When MgZnGeO4 (Imma) is calculated with DFT-PBEsol, the average electron effective mass is 0.27 m0.
When Y2Ag2Se3S (Cm) is calculated with MVS, the average electron effective mass is 0.76 m0.
We ran rMGGAC on Ba2CdSb2 (Cmc21) and found that its average electron effective mass is 0.36 m0.
When PbGe3O8 (R-3) is calculated with DFT-HSE06, the average electron effective mass is 0.19 m0.
When KLiMgTe2 (I-4m2) is calculated with DFT-PBEsol, the average electron effective mass is 0.20 m0.
We ran DFT-r2SCAN on BaMoS4 (I4_1/a) and found that its average electron effective mass is 1.21 m0.
When TiSi4C5 (P3m1) is calculated with DFT-PBEsol, the average electron effective mass is 0.55 m0.
When NaBO2 (I-42d) is calculated with DFT-HSE06, the average electron effective mass is 0.54 m0.
When Cd2Zn3S2Se3 (R3m) is calculated with DFT-r2SCAN, the average electron effective mass is 0.13 m0.
We ran LAK on LiIn2PS2 (I-4m2) and found that its average electron effective mass is 0.21 m0.
We ran DFT-HSE06 on AlGa3S4 (C2) and found that its average electron effective mass is 0.33 m0.
We ran DFT (LDA) on Bi6WO12 (R-3) and found that its average electron effective mass is 0.79 m0.
When Mg2Hg2Zn3Te7 (R3m) is calculated with r2SCAN+rVV10, the average electron effective mass is 0.08 m0.
When ScSb3Se3Te3 (Pm) is calculated with BEEF-vdW, the average electron effective mass is 0.28 m0.
We ran DFT-PBEsol on AgGaSnO4 (I-4) and found that its average electron effective mass is 0.27 m0.
We ran MS-PBEl on Ga2AlB2P5 (Cm) and found that its average electron effective mass is 0.37 m0.
When KPSSe2 (Immm) is calculated with DFT-PBEsol (remark: doubtful), the average electron effective mass is 0.51 m0.
We ran TASK on KNa2TlBr2Cl2 (P2/m) and found that its average electron effective mass is 0.91 m0.
We ran DFT-r2SCAN on Y2Cl3I3 (P-6) (remark: doubtful: it relaxed to a cell whose proportions differ from the given one's by over 8%) and found that its average electron effective mass is 1.01 m0.
When BeAg2SnS4 (I-42m) is calculated with DFT-r2SCAN, the average electron effective mass is 0.19 m0.
We ran DFT-r2SCAN on KInSi2O6 (C2/c) and found that its average electron effective mass is 0.45 m0.
When CdZn3SeTe3 (R3m) is calculated with BEEF-vdW, the average electron effective mass is 0.07 m0.
When Ga2STe2 (I4_1md) is calculated with DFT-r2SCAN, the average electron effective mass is 0.43 m0.
We ran DFT-r2SCAN on SrTeF6 (C2/m) (remark: doubtful) and found that its average electron effective mass is 1.19 m0.
When Ba2RhVO6 (Fm-3m) is calculated with TASK (remark: doubtful), the average electron effective mass is 0.31 m0.
When Mo3TeS2Se3 (Cm) is calculated with r2SCAN+SOC (remark: doubtful), the average electron effective mass is 0.62 m0.
When In2Si4O11 (P-1) is calculated with r2SCAN+D3(BJ), the average electron effective mass is 0.60 m0.
We ran r2SCAN+D3(BJ) on Zr2S4Br3Cl (P1) (remark: doubtful) and found that its average electron effective mass is 2.71 m0.
We ran DFT-PBEsol on RbNaMgSe2 (I-4m2) and found that its average electron effective mass is 0.22 m0.
When Be3Zn3S4Te2 (P3m1) is calculated with PBEsol+D3, the average electron effective mass is 0.21 m0.
When BeCdHgS3 (Cm) is calculated with DFT-r2SCAN, the average electron effective mass is 0.19 m0.
When Ba2Sr4Se3Te3 (C2/m) is calculated with DFT-PBEsol (remark: doubtful), the average electron effective mass is 0.36 m0.